Computed values

HSE06 gives cubic cadmium telluride (110)/tetragonal InGaSb2(112) [zincblende (110)], fit 2 (remark: not checked against measurements) a valence-band edge of CdTe above that of InGaSb2 of -0.83 eV and a conduction-band edge of CdTe above that of InGaSb2 of 0.35 eV.

r²SCAN+rVV10 gives cubic cadmium telluride (110) on top of rhombohedral gallium borate (10-11) an ideal work of separation (W_sep) of 0.18 J/m², a minimum atom–atom distance between film and substrate of 2.02 angstrom and an interface dipole (ID) of -0.29 eV.

r²SCAN+rVV10 gives monoclinic strontium metasilicate (11-1) on top of cubic zinc telluride (110) an ideal work of separation (W_sep) of 0.59 J/m², a minimum atom–atom distance between film and substrate of 1.97 angstrom and an interface dipole (ID) of -1.01 eV.

r²SCAN+rVV10 gives hexagonal tungsten carbide (10-10) on top of α-GaGeTe(0001) a minimum atom–atom distance between film and substrate of 3.21 angstrom and an interface dipole (ID) of 0.65 eV.

r²SCAN+rVV10 with HSE06 band edges predicts that cubic gadolinium gallium garnet (110)/cubic barium zirconate (110) (remark: 4f levels left out) has a valence-band edge of Gd3Ga5O12 above that of BaZrO3 of -0.36 eV and a conduction-band edge of Gd3Ga5O12 above that of BaZrO3 of 0.16 eV.

r²SCAN+rVV10 predicts that cubic MgAg(110) on top of rhombohedral antimony telluride (0001) has a minimum atom–atom distance between film and substrate of 2.79 angstrom and an interface dipole (ID) of -0.13 eV.

r²SCAN+rVV10 gives 3C-Ag(111) on top of tetragonal copper aluminum disulfide (110) a minimum atom–atom distance between film and substrate of 2.59 angstrom and an interface dipole (ID) of -0.47 eV.

r²SCAN+rVV10 gives cubic Nb3Pt(100) on top of α-Ti3AlC2(0001) an ideal work of separation (W_sep) of 4.65 J/m², a minimum atom–atom distance between film and substrate of 2.70 angstrom and a Φ(Nb3Pt) − Φ(Ti3AlC2) of -0.33 eV.

r²SCAN+rVV10 predicts that tetragonal niobium arsenide (101) on top of cubic zinc telluride (110) (remark: this method failed a lab check: work of separation) has an ideal work of separation (W_sep) of 1.28 J/m².

r²SCAN+rVV10 with HSE06 band edges predicts that hexagonal zirconium(0001) on orthorhombic AlInN2(010) [wurtzite (10-10)] (remark: this method failed a lab check: a barrier's change between two metals on one substrate) has an E_c − E_F at the interface of 0.80 eV and an E_F − E_v at the interface of 1.72 eV.

r2SCAN gives NiSb on GaP(001) an interfacial energy per unit area (γ_int) of 1.01 J/m².

r²SCAN+rVV10 with HSE06 band edges gives P4/mbm Hf3Ge2(110) on I-42d CuBSe2(110) (remark: this method failed a lab check: a barrier's change between two metals on one substrate) an E_c − E_F at the interface of 1.62 eV and an E_F − E_v at the interface of 0.72 eV.

r²SCAN+rVV10 with HSE06 band edges predicts that orthorhombic Na2PtO2(001)/layered lithium niobite (0001) has a valence-band edge of Na2PtO2 above that of LiNbO2 of -1.36 eV and a conduction-band edge of Na2PtO2 above that of LiNbO2 of -0.53 eV.

r²SCAN with HSE06 band edges gives the Pt3Au–amorphous hafnium oxide interface (remark: a learned potential made the glass; doubtful) an E_F − E_v at the interface of 2.81 eV.

r2SCAN predicts that the ReSi3–amorphous hafnium silicate interface (remark: a learned potential made the glass) has a Φ_m of the separated electrode of 4.714 eV and a rigid work of separation of 1.020 J/m².

r²SCAN+rVV10 with HSE06 band edges gives cubic HfW2(111) on hexagonal beryllium oxide (0001)A (remark: this method failed a lab check: a barrier's change between two metals on one substrate) an E_c − E_F at the interface of 4.89 eV and an E_F − E_v at the interface of 4.71 eV.

r²SCAN with HSE06 band edges predicts that the Gd3Si5–6H-SiC(000-1) interface (remark: this method failed its lab check; 4f levels left out) has an E_c − E_F at the interface of 2.12 eV and an E_F − E_v at the interface of 0.79 eV.

r²SCAN+rVV10 predicts that nickel(111) on top of B-ended dimolybdenum boride (001) (remark: this method failed its lab check) has a separation work of 4.63 J/m², a W_ad (capped at 2γ_metal) of 4.63 J/m² and a Young's contact angle of 29 deg.

r²SCAN+rVV10 with HSE06 band edges gives hexagonal Pd2Ge(10-11) on rhombohedral AgScO2(01-12) (remark: this method failed a lab check: a barrier's change between two metals on one substrate) an E_c − E_F at the interface of 1.12 eV and an E_F − E_v at the interface of 2.41 eV.

r2SCAN gives the iridium oxide–germanium(001) interface an interfacial energy per unit area (γ_int) of -1.20 J/m².

r²SCAN+rVV10 with HSE06 band edges gives tetragonal lanthanum oxytelluride (101)/orthorhombic red lead (110) a valence-band edge of La2O2Te above that of Pb3O4 of 1.50 eV and a conduction-band edge of La2O2Te above that of Pb3O4 of 2.37 eV.

r²SCAN+rVV10 with HSE06 band edges gives cubic cadmium telluride (100)/rhombohedral lithium cobalt oxide (10-14) a valence-band edge of CdTe above that of LiCoO2 of 1.89 eV and a conduction-band edge of CdTe above that of LiCoO2 of -1.07 eV.

HSE06 predicts that tetragonal zinc silicon arsenide (110)/cubic zinc sulfide (110) (remark: not checked against measurements) has a valence-band edge of ZnSiAs2 above that of ZnS of 1.62 eV and a conduction-band edge of ZnSiAs2 above that of ZnS of -0.09 eV.

r²SCAN with HSE06 band edges gives the LaRu2–4H-SiC(0001) interface (remark: this method failed its lab check) an E_c − E_F at the interface of 1.07 eV and an E_F − E_v at the interface of 2.07 eV.

r²SCAN with HSE06 band edges predicts that TiSi2 on Si(001), with segregated Ga (remark: this method failed its lab check) has an E_c − E_F at the interface of 0.49 eV and an E_F − E_v at the interface of 0.63 eV.

r²SCAN+rVV10 with HSE06 band edges predicts that hexagonal LaGa2(10-11) on tetragonal strontium disulfide (112) (remark: this method failed a lab check: a barrier's change between two metals on one substrate) has an E_c − E_F at the interface of 1.56 eV and an E_F − E_v at the interface of 0.82 eV.

r²SCAN with HSE06 band edges gives IrSn2 on 4H-SiC(000-1) (remark: this method failed its lab check) an E_c − E_F at the interface of 1.48 eV and an E_F − E_v at the interface of 1.66 eV.

r²SCAN+rVV10 gives cubic zirconia(110) on top of tetragonal InGaP2(100) [zincblende (110)] an ideal work of separation (W_sep) of 0.79 J/m², a minimum atom–atom distance between film and substrate of 2.10 angstrom and an interface dipole (ID) of -0.85 eV.

r²SCAN+rVV10 predicts that Pm-3m ZrRu(100) on I-42d CuAlTe2(001) has a minimum atom–atom distance between film and substrate of 2.48 angstrom.

r²SCAN+rVV10 gives GdFeO3-type SRO(010) on top of monoclinic InGa3N4(010) [wurtzite (11-20)] a minimum atom–atom distance between film and substrate of 1.97 angstrom and an interface dipole (ID) of -0.03 eV.

r²SCAN+rVV10 predicts that Pmmn CuTe(001) on P42/mnm GeO2(100) (remark: this method failed a lab check: work of separation) has an ideal work of separation (W_sep) of 0.28 J/m².

r²SCAN+rVV10 with HSE06 band edges predicts that MgCu2-type ZrW2(111) on monoclinic niobium pentoxide (100) (remark: this method failed a lab check: a barrier's change between two metals on one substrate) has an E_c − E_F at the interface of 0.30 eV and an E_F − E_v at the interface of 3.81 eV.